DFT results

## AuCu3-type Pd3La
DFT-r2SCAN results
shear modulus: 46.9 GPa
modulus of elasticity: 124 GPa

## graphitic zinc(II) oxide
DFT (LDA) results
D_calc: 6.21 g/cm³
decomposition energy (negative if stable): 63 meV per atom
experiment: ZnO (wurtzite, P63mc): density = 5.67 g/cm³ (300 K)

## Al2Mo3N6 (P63/mcm)
DFT-r2SCAN results
E_f: -0.97 eV atom⁻¹

## Pb4O3Br2 (Pbam)
HSE06+D3 results
calculated direct band gap: 2.57 eV
calculated E_gap with SO coupling: 2.51 eV
D_calc: 8.06 g/cm³
decomposition energy (negative if stable): 58 meV per atom

## calcium bismuth magnesium oxide Ca2Bi2Mg2O9 (P-3c1)
DFT-PBEsol results
E_f: -2.01 eV atom⁻¹

## HgCdO2H2F2 (P21)
HSE06+D3 results
average volume per atom: 11.8 Å³/atom

## perovskite strontium hafnium sulfide
DFT-r2SCAN results
average volume per atom: 23.3 Å³/atom

## Hf5BN3 (R-3m)
DFT-r2SCAN results
D_calc: 13.00 g/cm³
decomposition energy (negative if stable): 137 meV per atom
cohesive energy (E_coh): 7.20 eV atom⁻¹
Fermi-level density of states: 0.43 per eV per atom